- Sc₃SiN (No. 127): hybrid DFT (HSE06) (remark: doubtful: it includes the strain energy of another functional's geometry) E_form -1.2 eV atom⁻¹
- CdK₂GeSe₂S₂ (No. 5): DFT (r2SCAN) E_form -1.0 eV atom⁻¹
- Al₂GaAs₃ (No. 36): DFT (r2SCAN) E_form -0.6 eV atom⁻¹
- In2Al2BAs2P3 (Cm): DFT-PBEsol E_form -0.2 eV atom⁻¹